* Ag1 Hg2 In1 Te4 (I-42m): LAK (remark: doubtful: it includes the strain energy of another functional's geometry) E<sub>form</sub> -0.22 eV per atom
* Ag3 Al2 Ca1 (Cmmm): optB88-vdW V/N 19.9 Å³/atom